DFT results

α-quartz SiO2 in P3221, B on Si's site next to C on O's site, charge 0, spin 1/2, about C1 symmetry, nucleus: O with 1 B at 1.35 Å and 1 Si at 1.61 Å, 2.46 Å from the atom with the most spin by HSE => net p spin on the atom (in its PAW sphere) 0.010 electrons